DFT results

Within PET-MAD-S 1.6 (machine-learned potential), MgHgSeTe (P3m1) is found to have a volume of 31.5 Å³/atom.

Within DFT-r2SCAN, SrLaSn8 (Amm2) (remark: doubtful: it includes the strain energy of another functional's geometry) is found to have an energy of mixing from SrSn4 and LaSn4 in the Cmcm structure of -1.225 meV/atom.

Within HSE06@PBE, C (Fd$\bar{3}$m) is found to have a calculated smallest direct gap of 6.898 eV. Experiment gives it a smallest direct gap of 7.35 eV (diamond).

Within DFT-PBE, a (010) slab of AlInN$_{4}$ScY (Cm) (5.3 Å film) is found to have an electron affinity of 3.07 eV.